Computed values

r2SCAN on r2SCAN+rVV10 geometries gives an O atom (bonded to N, and to Zr of the surface) of intact adsorbed N2O on surface-hydroxylated m-ZrO₂(1̄11) (4.5 OH_br/nm²) (at a coverage of 0.75/nm²) a Bader atomic charge q(O) in the electronic ground state of -0.42 e. r2SCAN gives Be on Ga's site next to F on O's site in beta-Ga2O3 [C2/m] (charge 0, on the Ga site with 4 O at 1.84 to 1.87 Å and the O site with 3 Ga at 1.84 to 1.94 Å) a Bader atomic charge at a single O site (distance to defect centre: 3.7 Å) of -1.30 e and an average Bader charge of 2 O atoms 3.8 Å from the defect center of -1.31 e. r2SCAN on r2SCAN+rVV10 geometries gives a surface O atom (bonded to 3 Zn, and to Al of the adsorbate; 1.5 Å below the adsorbate-free surface's top heavy atom) beside the adsorbed product of the step O-H* + AlCl3 → O-AlCl2* + HCl on hydroxylated wurtzite ZnO(10-10), with 3.0 terminal OH, 3.0 bridging OH and 3.0 H2O per nm² (coverage 0.75 per nm²) (remark: the product may have lower forms) a Bader atomic charge q(O) in the electronic ground state of -1.43 e and a Bader charge of O with the core hole (hole charge included) of -0.88 e. r2SCAN on r2SCAN+rVV10 geometries predicts that a surface O atom (bonded to 5 La; 3.3 Å below the adsorbate-free surface's top heavy atom) beside the adsorbed product of the step O-H* + AlCl3 → O-AlCl2* + HCl on hydroxylated hexagonal La₂O₃(0001) (10.0 OH/nm²) (at a coverage of 0.83/nm²) (remark: one of several forms of this termination; the surface is metastable, as it has a lower form; the product may have lower forms; a little less sure, as it converged slowly) has a Bader charge of O with the core hole (hole charge included) of -0.85 e. r2SCAN gives a zirconium atom occupying a hafnium lattice site next to a scandium atom occupying a hafnium lattice site (Zr_Hf–Sc_Hf) in monoclinic HfO₂ [P2₁/c] (charge state -1) an average Bader charge of 2 O atoms 3.0 Å from the defect center of -1.33 e, a Bader atomic charge at a single Hf site (distance to defect centre: 3.1 Å) of 2.64 e, a Bader atomic charge at a single O site (distance to defect centre: 3.3 Å) of -1.36 e, a Bader atomic charge at a single O site (distance to defect centre: 3.7 Å) of -1.35 e, a Bader atomic charge at a single O site (distance to defect centre: 3.8 Å) of -1.36 e and an average Bader charge of 2 O atoms 4.1 Å from the defect center of -1.35 e. r2SCAN on r2SCAN+rVV10 geometries gives a surface O atom (bonded to 3 Ti, and to Hf of the adsorbate; 0.2 Å above the adsorbate-free surface's top heavy atom) beside reacted Hf(NMe2)4 (turned into C8H27HfN4 (with H3 from the slab, on O)) on fully oxygen-covered TiN(111), with the O adatoms extending the N sublattice and a third of them carrying H (at a coverage of 0.62/nm²) (remark: an idealized termination; other products may be lower) a Bader atomic charge q(O) in the electronic ground state of -1.35 e. r2SCAN on r2SCAN+rVV10 geometries gives a surface O atom (bonded to Si, and to Sb of the adsorbate; 0.4 Å below the adsorbate-free surface's top heavy atom) beside the adsorbed product of the step O-Sb(OEt)2* + H → O-Sb(OEt)(OCHMe)* + H2 (earlier: Sb(OEt)3 binds at O-H and loses OEt as EtOH) on (101)-oriented α-cristobalite SiO₂ with a single-silanol surface concentration of 4.9 × 10¹⁴ cm⁻² (at a coverage of 0.61/nm²) (remark: the product may have lower forms; less sure, as electrons probably drifted into a level that the hole pulls down) a Bader charge of O with the core hole (hole charge included) of -0.85 e. r2SCAN predicts that Ti on In's site next to a vacancy of In in bixbyite In2O3 [Ia-3] (charge -2, on the In site with 6 O at 2.18 Å and the In site with 6 O at 2.13 to 2.23 Å) has an average Bader charge of 2 O atoms 1.5 Å from the defect center of -1.19 e, an average Bader charge of 3 O atoms 2.8 Å from the defect center of -1.27 e, a Bader atomic charge at a single In site (distance to defect centre: 2.8 Å) of 1.93 e, a Bader atomic charge at a single In site (distance to defect centre: 2.9 Å) of 1.93 e, a Bader atomic charge at a single O site (distance to defect centre: 3.0 Å) of -1.25 e and a Bader atomic charge at a single O site (distance to defect centre: 3.2 Å) of -1.30 e. r2SCAN gives a gallium atom occupying a hafnium lattice site next to a carbon atom occupying an oxygen lattice site (Ga_Hf–C_O) in HfZrO₄ [Pc] (polar orthorhombic polymorph, (001) planes occupied alternately by hafnium and zirconium, defect of net charge +1 at the oxygen position 2.12 to 2.24 Å from 2 Hf and 2.15 to 2.26 Å from 2 Zr) a Bader atomic charge at a single O site (distance to defect centre: 3.0 Å) of -1.31 e, a Bader atomic charge at a single Hf site (distance to defect centre: 3.1 Å) of 2.63 e, a Bader atomic charge at a single Zr site (distance to defect centre: 3.2 Å) of 2.66 e, an average Bader charge of 2 O atoms 3.3 Å from the defect center of -1.35 e, a Bader atomic charge at a single O site (distance to defect centre: 3.4 Å) of -1.35 e and a Bader atomic charge at a single Zr site (distance to defect centre: 3.5 Å) of 2.67 e. r2SCAN on r2SCAN+rVV10 geometries predicts that a surface O atom (bonded to H and Pt; 0.9 Å above the adsorbate-free surface's top heavy atom) beside the adsorbed product of the step Ru(dmbd)(CO)3 → C9H9O3Ru* + H* (Ru(dmbd)(CO)3 dissociates at a C-H bond of one of the diene's methyls; dmbd = 2,3-dimethylbutadiene) on Pt(111)-(2×2)-O (θ = 1/4, fcc sites) (at a coverage of 0.94/nm²) (remark: the program warned about the relaxation's electronic state; the product may have lower forms) has a Bader atomic charge q(O) in the electronic ground state of -1.01 e and a Bader charge of O with the core hole (hole charge included) of -0.77 e. r2SCAN on r2SCAN+rVV10 geometries predicts that a surface O atom (bonded to Ga, and to Zr of the adsorbate; 0.5 Å below the adsorbate-free surface's top heavy atom) beside the adsorbed product of the step O-Zr(NMe2)3* + H2O → O-Zr(NMe2)2(OH)* + HNMe2 (earlier: Zr(NMe2)4 binds at O-H and loses NMe2 as HNMe2) on a-InGaZnO₄ (6.9 OH/nm²) (at a coverage of 0.86/nm²) (remark: one small patch, and a learned potential made the glass; the surface is metastable, as it has a lower form; the product may have lower forms) has a Bader atomic charge q(O) in the electronic ground state of -1.25 e and a Bader charge of O with the core hole (hole charge included) of -0.76 e. r2SCAN gives an yttrium atom occupying a hafnium lattice site next to a boron atom occupying a silicon lattice site (Y_Hf–B_Si) in zircon-type HfSiO₄ (charge state 0) a Bader atomic charge at a single O site (distance to defect centre: 1.0 Å) of -0.80 e, an average Bader charge of 2 O atoms 2.3 Å from the defect center of -1.50 e, a Bader atomic charge at a single O site (distance to defect centre: 2.5 Å) of -0.81 e, an average Bader charge of 2 O atoms 2.6 Å from the defect center of -1.47 e, a Bader atomic charge at a single Si site (distance to defect centre: 2.6 Å) of 3.19 e and a Bader atomic charge at a single O site (distance to defect centre: 2.9 Å) of -1.50 e. r2SCAN predicts that hydrogen at an interstitial site next to a missing oxygen atom (Hᵢ–V_O) in zircon (ZrSiO₄) (charge +1, atom: O with 1 Si at 1.63 Å and 2 Zr at 2.04 to 2.29 Å, 4.2 Å from the defect) (remark: the H fills the vacancy) has a ground-state q_Bader(O) of -1.46 e and a Δq_Bader(O) relative to the pristine bulk of 0.02 e. r2SCAN gives Ge on Al's site next to La on Al's site in alpha-Al2O3 [R-3c] (charge -1) a Bader atomic charge at a single O site (distance to defect centre: 2.9 Å) of -1.61 e, a Bader atomic charge at a single O site (distance to defect centre: 3.0 Å) of -1.63 e, a Bader atomic charge at a single O site (distance to defect centre: 3.5 Å) of -1.59 e, an average Bader charge of 2 O atoms 3.6 Å from the defect center of -1.62 e, a Bader atomic charge at a single O site (distance to defect centre: 4.1 Å) of -1.64 e and a Bader atomic charge at a single Al site (distance to defect centre: 4.1 Å) of 2.52 e. r2SCAN gives a missing germanium atom next to a fluorine atom occupying an oxygen lattice site (V_Ge–F_O) in hexagonal GeO₂ (charge -3, atom: O with 2 Ge at 1.75 to 1.90 Å, part of the defect) a ground-state q_Bader(O) of -1.23 e and a Δq_Bader(O) relative to the pristine bulk of 0.03 e. r2SCAN on r2SCAN+rVV10 geometries predicts that an O atom (in C6H5CoO; bonded to C, and to Cu of the surface) of the adsorbed product of the step CoCp(CO)2 → Co(C5H5)(CO)* + CO* on bare Cu(100) (coverage 0.99 per nm²) (remark: the product may have lower forms) has a Bader atomic charge q(O) in the electronic ground state of -1.18 e, a Bader charge of O with the core hole (hole charge included) of -0.77 e and an adsorbate Bader electron gain in the core-hole state (overstates charge transfer) of 0.80. r2SCAN on r2SCAN+rVV10 geometries predicts that a surface O atom (bonded to H and Ti, and to Ti of the adsorbate; donating an H bond to O; 0.2 Å below the adsorbate-free surface's top heavy atom) beside the adsorbed product of the step O-H* + TiF4 → O-TiF3* + HF on hydroxylated anatase TiO2(001), with 4.7 terminal OH per nm² (coverage 0.78 per nm²) (remark: the real surface's full reconstruction is left out; the product may have lower forms) has a Bader atomic charge q(O) in the electronic ground state of -1.26 e and a Bader charge of O with the core hole (hole charge included) of -0.82 e. r2SCAN on r2SCAN+rVV10 geometries predicts that an O atom (bonded to 3 W of the surface; one of 2 alike) of reacted RuO4 (split into O2Ru (on W) and 2 × O (on W)) on W(110), with half a layer of O in threefold hollows (2×1) (coverage 0.88 per nm²) (remark: other products may be lower) has a Bader atomic charge q(O) in the electronic ground state of -1.07 e, a Bader charge of O with the core hole (hole charge included) of -0.74 e, an adsorbate Bader electron gain in the core-hole state (overstates charge transfer) of 0.69 and an initial-state O 1s CLS range over like atoms (max − min) of 0.10 eV. r2SCAN on r2SCAN+rVV10 geometries gives a surface O atom (bonded to 2 Sn, and to Ga of the adsorbate; 0.7 Å below the adsorbate-free surface's top heavy atom; one of 2 alike) beside the adsorbed product of the step O-H* + O-GaMe2* → (O)2GaMe* + CH4 (earlier: GaMe3 binds at O-H and loses Me as CH4) on hydroxylated rutile SnO2(110), with 4.7 terminal OH and 4.7 bridging OH per nm² (coverage 0.78 per nm²) (remark: the product may have lower forms) a Bader atomic charge q(O) in the electronic ground state of -1.27 e, a Bader charge of O with the core hole (hole charge included) of -0.79 e and an initial-state O 1s CLS range over like atoms (max − min) of 0.05 eV. r2SCAN gives O on N's site next to O on N's site in h-BN [P63/mmc] (at the measured lattice, charge 0, atom: O with 2 B at 1.38 Å, part of the defect) a ground-state q_Bader(O) of -1.59 e. r2SCAN on r2SCAN+rVV10 geometries predicts that an O atom (in O2Ru; bonded to Ru, and to Si of the surface) of reacted RuO4 (split into O2Ru (on Si) and 2 × O (on Si)) on silicon (100) surface in the 2×1 reconstruction with one fluorine atom bonded to each dimer atom (at a coverage of 0.85/nm²) (remark: other products may be lower) has a Bader atomic charge q(O) in the electronic ground state of -1.09 e. r2SCAN gives a missing titanium atom next to a fluorine atom occupying an oxygen lattice site (V_Ti–F_O) in tetragonal SrTiO₃ (charge -3, on the O site with 2 Ti at 1.96 Å and 4 Sr at 2.67–2.85 Å) a Bader atomic charge at a single O site (distance to defect centre: 3.5 Å) of -1.33 e, a Bader atomic charge at a single Sr site (distance to defect centre: 3.8 Å) of 1.62 e, a Bader atomic charge at a single Ti site (distance to defect centre: 3.9 Å) of 2.24 e, an average Bader charge of 2 Ti atoms 4.0 Å from the defect center of 2.24 e, a Bader atomic charge at a single Ti site (distance to defect centre: 4.1 Å) of 2.24 e and a Bader atomic charge at a single Ti site (distance to defect centre: 4.9 Å) of 2.24 e. r2SCAN gives a hafnium atom occupying an aluminum lattice site next to a calcium atom occupying a lanthanum lattice site (Hf_Al–Ca_La) in rhombohedral LaAlO₃ (charge state 0) a Bader atomic charge at a single O site (distance to defect centre: 1.5 Å) of -1.46 e, a Bader atomic charge at a single O site (distance to defect centre: 1.8 Å) of -1.45 e, a Bader atomic charge at a single O site (distance to defect centre: 2.0 Å) of -1.45 e, an average Bader charge of 3 O atoms 3.0 Å from the defect center of -1.56 e, a Bader charge on a single O atom at 3.2 Å from the defect centre, the lower of 2 distinct values there of -1.56 e and a q_Bader(O) for one atom 3.2 Å from the defect center (higher of 2 distinct values at this distance) of -1.46 e. r2SCAN on r2SCAN+rVV10 geometries gives an O atom (bonded to H and C; donating an H bond to O) of intact adsorbed acetic acid on bare, unpassivated (111) Cu₂O (at a coverage of 0.81/nm²) (remark: another termination may be more stable; the surface is metastable, as it has a lower form; includes a rearrangement of the slab; less sure, as electrons probably drifted into a level that the hole pulls down) a Bader charge of O with the core hole (hole charge included) of -0.73 e and an adsorbate Bader electron gain in the core-hole state (overstates charge transfer) of 0.25. r2SCAN on r2SCAN+rVV10 geometries predicts that a surface O atom (bonded to H and Al; accepting an H bond from O, donating an H bond to O; level with the adsorbate-free surface's top heavy atom) beside intact adsorbed H2O on AlN(0001) with 75% OH and 25% H₂O on the top-layer Al sites (at a coverage of 1.00/nm²) (remark: the slab has an unscreened polarization field; the surface is metastable, as it has a lower form) has a Bader atomic charge q(O) in the electronic ground state of -1.46 e and a Bader charge of O with the core hole (hole charge included) of -0.86 e.